Calculated properties

[HSE06 on r2SCAN geometries] amorphous InGaZnO₄ generated with a cooling rate of 3 K/ps, In atom (neighbours O at 2.12, 2.12, 2.16, 2.16, 2.18 and 2.57 Å; nearest metal Ga at 2.86 Å; 4.51 Å from the defect) at an O vacancy (charge +1; the missing O was bonded to 1 In, 1 Ga and 2 Zn; nearest metals Ga at 1.9 Å, Zn at 2.0 Å, Zn at 2.3 Å, In at 2.5 Å and Zn at 3.0 Å) (remark: not checked against measurements; a learned potential made the glass; this method's Ga and In couplings were 30 to 70% too small in two measured radicals; the isotropic part lacks core polarization; this form is never the stable one in HSE06): ¹¹⁵In hyperfine tensor average (Axx + Ayy + Azz)/3 = 88.4 MHz, A_min(¹¹⁵In) (hyperfine principal value of smallest magnitude) = 86.7 MHz, principal hyperfine parameter Aii of ¹¹⁵In (second largest in magnitude) = 87.1 MHz, largest-magnitude eigenvalue of the In-115 hyperfine matrix = 91.3 MHz